Computed values

Q: What does r2SCAN give for La₂Zn₆In (space group P3̄m1)?
A: The L* is 83, the a* coordinate in CIELAB color space is 1, the CIELAB b* is 1 and the C*ab is 1.

Task: estimate the r2SCAN result for MgPt₄ (space group Imma).
Answer: L* 86, a* coordinate in CIELAB color space 1, CIELAB b* 2 and C*ab 3

Task: estimate the r2SCAN result for V₁₂RhGe₃ (space group Pmmm).
Answer: L* 83, a* coordinate in CIELAB color space 0.00, CIELAB b* 4 and C*ab 4

Q: What does r2SCAN give for La₂AuSn (space group Amm2)?
A: The L* is 76, the a* coordinate in CIELAB color space is -1, the CIELAB b* is 3 and the C*ab is 3.

Task: estimate the r2SCAN result for Mg₂Rh₄AlSn (space group P4/mmm).
Answer: L* 78, a* coordinate in CIELAB color space -3, CIELAB b* 5 and C*ab 6

Q: What does r2SCAN give for Sr₂IrPd₃Ga₄ (space group P4̄m2)?
A: The L* is 85, the a* coordinate in CIELAB color space is -3, the CIELAB b* is 9 and the C*ab is 9.

Q: What does r²SCAN+rVV10 give for rock-salt YbSe?
A: The L* is 47, the a* coordinate in CIELAB color space is 6, the CIELAB b* is 0.00 and the C*ab is 6.

Task: estimate the r2SCAN result for Ti5Mo4Pd (space group P4/mmm).
Answer: L* 78, a* coordinate in CIELAB color space 2, CIELAB b* 0.00 and C*ab 3